{"compound": "gas-phase reaction TiCp(NMe2)3 + NH3 → TiCp(NH2)(NMe2)2 + HNMe2", "method": "r2SCAN-D4//PBE0-D3(BJ)", "remark": "not checked against measurements; the barrier from the reactants' complex may be much higher", "activation enthalpy at 298 K (one step, from separated reactants) [kJ/mol]": 59.9}
{"compound": "gas-phase reaction BiH2(OtBu) → BiH2(OH) + Me2C=CH2", "method": "ωB97M(2)//PBE0-D3(BJ)", "remark": "not checked against measurements", "activation enthalpy at 298 K (one step) [kJ/mol]": 235.8}
{"compound": "gas-phase reaction SiH3Me + HF → SiH3F + CH4", "method": "ωB97M(2)//PBE0-D3(BJ)", "remark": "not checked against measurements; the barrier from the reactants' complex may be much higher", "activation enthalpy at 298 K (one step, from separated reactants) [kJ/mol]": 153.2}
{"compound": "the gas-phase reaction Ni(MeCp)2 + H2O → Ni(MeCp)(OH) + MeCpH", "method": "PBE0-D3(BJ)", "remark": "not checked against measurements; the saddle lies below the separated products; the barrier from the reactants' complex may be much higher", "activation enthalpy at 298 K (one step, from separated reactants) [kJ/mol]": 89.3, "activation entropy at 298 K and 1 bar (one step, from separated reactants) [J/(mol K)]": -151}
{"compound": "gas-phase formation of Ti(OOH)I3 and HI from TiI4 and H2O2 by protonolysis", "method": "PBE0-D3(BJ)//ωB97X-D3(BJ)", "remark": "the same calculation in ωB97M-V missed its lab check on activation energies", "activation enthalpy at 298 K (from separated reactants, singlet path) [kJ/mol]": 0.0}
{"compound": "vapor-phase conversion of Zn(CH3)2 to Zn(N(CH3)2)(CH3) by ligand exchange with SiH3N(CH3)2 (byproduct SiH3CH3)", "method": "ωB97M-V//ωB97X-D3(BJ)", "remark": "not checked against measurements", "activation enthalpy at 298 K (from separated reactants, singlet path) [kJ/mol]": 79.6}
{"compound": "the gas-phase ligand exchange SiCl(CH3)3 + AlH3 → SiHCl(CH3)2 + AlH2(CH3)", "method": "CCSD(T)//ωB97X-D3(BJ)", "remark": "not checked against measurements", "activation enthalpy at 298 K (from separated reactants, singlet path) [kJ/mol]": 97.1}
{"compound": "gas-phase silylation reaction TaF5 + SiHCl3 → Ta(SiCl3)F4 + HF", "method": "CCSD(T)//ωB97X-D3(BJ)", "remark": "not checked against measurements; the saddle lies below the separated products; its basis overbinds saddles with such heavy atoms, so the barrier is probably too low", "activation enthalpy at 298 K (from separated reactants, singlet path) [kJ/mol]": 179.5}
{"compound": "the gas-phase reaction TaI5 + NH3 → TaI4(NH2) + HI", "method": "PBE0-D3(BJ)//ωB97M-V", "remark": "not checked against measurements; the barrier from the reactants' complex may be much higher", "activation enthalpy at 298 K (one step, from separated reactants) [kJ/mol]": 23.0}
{"compound": "the gas-phase ligand exchange Rh(CH2CHCH2)3 + SiH(CH3)3 → RhH(CH2CHCH2)2 + Si(CH2CHCH2)(CH3)3", "method": "PBE0-D3(BJ)//ωB97X-D3(BJ)", "remark": "not checked against measurements", "activation enthalpy at 298 K (from separated reactants, singlet path) [kJ/mol]": 119.3}
{"compound": "the gas-phase reaction Nb(OtBu)5 + H2O → Nb(OH)(OtBu)4 + tBuOH", "method": "ωB97M(2)//PBE0-D3(BJ)", "remark": "not checked against measurements; the saddle lies below the separated products; the reactants first form a complex; the barrier from the reactants' complex may be much higher", "activation enthalpy at 298 K (one step, from separated reactants) [kJ/mol]": -19.9}
{"compound": "gas-phase formation of ZrCl3I and HCl from ZrCl4 and HI by protonolysis", "method": "CCSD(T)//ωB97X-D3(BJ)", "remark": "the same calculation in ωB97M-V missed its lab check on activation energies; its basis overbinds saddles with such heavy atoms, so the barrier is probably too low", "activation enthalpy at 298 K (from separated reactants, singlet path) [kJ/mol]": 31.9}
{"compound": "gas-phase reaction GaH2(NEt2) → GaH + HNEt2", "method": "ωB97M(2)//PBE0-D3(BJ)", "remark": "not checked against measurements", "activation enthalpy at 298 K (one step) [kJ/mol]": 248.8}
{"compound": "gas-phase reaction ZnH(SH) → Zn + H2S", "method": "ωB97M(2)//PBE0-D3(BJ)", "remark": "not checked against measurements", "activation enthalpy at 298 K (one step) [kJ/mol]": 288.5}
{"compound": "the gas-phase reaction Hf(CH3O)(MeCp)2(CH3) + cyclo[OSiH2OSiH2] → Hf(OSiH2OSiH2CH3)(CH3O)(MeCp)2", "system": "second reactant: a molecular model of a siloxane ring of two Si; surface modeled: silica", "method": "PBE0-D3(BJ)//ωB97X-D3(BJ)", "remark": "not checked against measurements", "activation enthalpy at 298 K (from separated reactants, singlet path) [kJ/mol]": 26.1}
{"compound": "gas-phase reaction SnMe3(OEt) → SnMe3(OH) + C2H4", "method": "ωB97M-V//PBE0-D3(BJ)", "remark": "not checked against measurements", "activation enthalpy at 298 K (one step) [kJ/mol]": 254.2, "Gibbs energy of activation at 298 K and 1 bar (one step) [kJ/mol]": 253, "Gibbs energy of activation at 500 K and 1 bar (one step) [kJ/mol]": 251, "Gibbs energy of activation at 700 K and 1 bar (one step) [kJ/mol]": 249}
{"compound": "gas-phase reaction SiF3(StBu) → SiF3(SH) + Me2C=CH2", "method": "r2SCAN-D4//PBE0-D3(BJ)", "remark": "not checked against measurements", "activation enthalpy at 298 K (one step) [kJ/mol]": 158.7}
{"compound": "gas-phase abstraction reaction of SnCl4 with CH3 to give SnCl3 and CH3Cl", "method": "PBE0-D3(BJ)//ωB97X-D3(BJ)", "remark": "the same calculation in ωB97M-V missed its lab check on activation energies", "activation enthalpy at 298 K (from separated reactants, doublet path) [kJ/mol]": 28.7}
{"compound": "gas-phase silylation reaction Ta(CH3)3Cl2 + Si2H6 → Ta(SiH3)(CH3)3Cl + SiH3Cl", "method": "PW6B95-D3(BJ)//ωB97X-D3(BJ)", "remark": "not checked against measurements", "activation enthalpy at 298 K (from separated reactants, singlet path) [kJ/mol]": 152.0}
{"compound": "gas-phase reaction Ti(C5Me5)(OMe)3 + NH3 → Ti(C5Me5)(NH2)(OMe)2 + MeOH", "method": "ωB97M-V//PBE0-D3(BJ)", "remark": "not checked against measurements; the saddle lies below the separated products; the barrier from the reactants' complex may be much higher", "activation enthalpy at 298 K (one step, from separated reactants) [kJ/mol]": 55.8, "Gibbs energy of activation at 298 K and 1 bar (one step, from separated reactants) [kJ/mol]": 110, "Gibbs energy of activation at 500 K and 1 bar (one step, from separated reactants) [kJ/mol]": 143, "Gibbs energy of activation at 700 K and 1 bar (one step, from separated reactants) [kJ/mol]": 175}
{"compound": "gas-phase oxidative addition Ru(PhEt) + CH3OH → RuH(CH3O)(PhEt)", "system": "PhEt: ethylbenzene", "method": "PBE0-D3(BJ)//ωB97X-D3(BJ) (ωB97X-V for some structures)", "remark": "the same calculation in ωB97M-V missed its lab check on activation energies", "activation enthalpy at 298 K (from separated reactants, triplet path) [kJ/mol]": 23.3}
{"compound": "gas-phase reaction Ti(OEt)4 + H2 → TiH(OEt)3 + EtOH", "method": "ωB97M(2)//PBE0-D3(BJ)", "remark": "not checked against measurements; the saddle lies below the separated products", "activation enthalpy at 298 K (one step, from separated reactants) [kJ/mol]": 137.4}
{"compound": "gas-phase reaction SiH3Br → SiH2 + HBr", "method": "CCSD(T)//ωB97M-V", "remark": "the same calculation in ωB97M-V missed its lab check on main-group barriers; the saddle lies below the separated products", "activation enthalpy at 298 K (one step) [kJ/mol]": 292.3}
{"compound": "gas-phase oxidative addition Ru(C2H5)Cp(CO) + SiH2Cl2 → RuH(SiHCl2)(C2H5)Cp(CO)", "method": "ωB97M-V//ωB97X-D3(BJ)", "remark": "this method missed its lab check on activation energies", "activation enthalpy at 298 K (from separated reactants, singlet path) [kJ/mol]": 40.5}